## RbScIn2Cl6 (R3)
MN15 results
calculated largest Eg near the Fermi energy: 5.653 eV
calculated electronic gap between occupied and empty levels: 5.653 eV

## NbCo6Al5 (Cmmm, no. 65), (010)-oriented surface, 12.2 Å film
HSE06 hybrid DFT results
remark: doubtful: it includes the strain energy of another functional's geometry
specific surface energy: 1.97 J m⁻²

## Nb2CoAl3 (P6_3/mmc, no. 194)
optB86b-vdW results
remark: doubtful: it includes the strain energy of another functional's geometry
E_form: -0.46 eV per atom

## Ti6VSb2 (P-62m, no. 189), neutral missing titanium atom (13-fold site), 27-atom cell, from the pure elements
PET-MAD-S 1.6 (machine-learned potential) results
defect formation enthalpy ΔHf: 2.54 eV

## RbGaSbH (P3m1, no. 156), (11-20)-oriented surface, 6.5 Å film
PET-OMAD-S (machine-learned potential) results
specific surface energy: 0.39 J m⁻²

## chalcopyrite ZnSnP2 (I-42d, no. 122), substitutional titanium on the zinc site, 1 in 8
DD-PBE0 results
remark: doubtful: the moment doesn't fit the electron count, so bands are partly filled on this k-mesh
calculated largest Eg near the Fermi energy: 0.456 eV
calculated electronic gap between occupied and empty levels: 0.000 eV
net μ_spin per cell: 1.516 μB
maximum spin magnetic moment on a single atom: 0.995 μB
experiment: undoped ZnSnP2 (I-42d): band gap = 1.45 eV (298 K)

## LaY2Sc3O9 (P1, no. 1), substitutional calcium on the yttrium site (site 1 of 2), 1 in 4
DFT (PBEsol) results
remark: doubtful: it relaxed to a cell whose proportions differ from the given one's by over 8%
calculated largest Eg near the Fermi energy: 3.427 eV
calculated electronic gap between occupied and empty levels: 0.000 eV

## Ca2RuCuO6 (R3, no. 146)
PBEsol+SOC results
maximum spin magnetic moment on a single atom: 1.087 μB
largest orbital moment magnitude on any atom: 0.049 μB

## SrMgIn2Al (I-4m2, no. 119), neutral strontium-on-indium antisite, 25-atom cell, from the pure elements
DFT (PBEsol) results
defect formation enthalpy ΔHf: 2.34 eV

## Al2Si2P3Br3 (P31m, no. 157)
GW (G0W0@r2SCAN) results
calculated electronic band gap: 3.19 eV

## NbW3Se4Te4 (P3m1, no. 156), neutral missing tellurium atom (site 3 of 4), 36-atom cell
r2SCAN+rVV10 results
DOS near EF (about ±0.4 eV): 0.175 states/eV per atom

## MgGa2 (P6_3/mmc, no. 194), (0001)-oriented surface, 10.2 Å film
mBEEF results
remark: doubtful: it includes the strain energy of another functional's geometry
specific surface energy: 1.39 J m⁻²